Simulation summary

formula & system & functional & angle between the newly formed bond and the leaving-group bond [°] \\
\hline
the first intermediate in the aqueous cleavage of the Zn-O bond of Zn(OH)(H2O)2-OGa(OH)2(H2O) (a cluster model of an oxide of In, Ga, Zn or Sn, such as IGZO or ITO) by HF2⁻ & 3 further explicit waters, etchant at 1 mol/L, a path on which the metal first binds the new group; at this point: with the bond whole and a new group other than water on the metal & B3LYP-D4/C-PCM & 174 \\
intermediate in the aqueous cleavage of the Ga-O bond of Ga(OH)2(H2O)-OSn(OH)3 (a cluster model of an oxide of In, Ga, Zn or Sn, such as IGZO or ITO) by HF with H3O⁺ & 3 further explicit waters, etchant at 1 mol/L, its parts already together, a path on which the metal first binds the new group; at this point: with the bond whole and a new group other than water on the metal & B3LYP-D4/C-PCM & 173 \\